substrate-free ZrO$_{2}$ film with a thickness of 6 cation layers, cut parallel to the (010) plane of the polar Pca21 crystal, spontaneous polarization along c, 2×1 cell, bare surfaces, 1 Zr replaced by Ge per 54 Å² cell, dopants at the slab centre; LDA on r2SCAN+rVV10 geometries (remark: not checked against measurements); solution energy (rutile GeO$_{2}$ consumed, monoclinic ZrO$_{2}$ formed): 0.404 eV per Ge; absolute change in vacuum-level offset upon doping: 0.18 eV